{"formula": "CdAg2Li(110) surface", "sg": "Fm-3m", "case": "6.9 Å slab", "xc": "GGA-PBE", "WF [eV]": 3.96}
{"formula": "Ga2ZnS4", "case": "Cu_Zn defect in a sheet, on 1 of 4 sublattice sites", "xc": "PBE+D3", "WF [eV]": 4.71}